Calculated properties

We ran DFT-PBE on SiO2 (#1) and found that its electron band mass is 1.76 m_0. In the lab, SiO2 (amorphous) shows an electron mass of 0.5 m_e (film, tunnelling effective mass, thermally grown thin oxide, Fowler-Nordheim tunnelling).
We ran DFT-PBEsol on 15R-ZnS (at p = 3 GPa) and found that its calculated band-gap energy is 2.3 eV. In the lab, ZnS (β, F-43m) at ambient pressure shows a band gap of 3.6 eV (0 K).
We ran PBE+U on NaBa4V3O12 (#229) and found that its calculated k-mesh bandgap (can be wider than the actual bandgap, values under 0.1 eV given as 0) is 1.59 eV.
We ran DFT (LDA) on Pd2Zn3 (#123) and found that its calculated band-gap energy is 0.0 eV.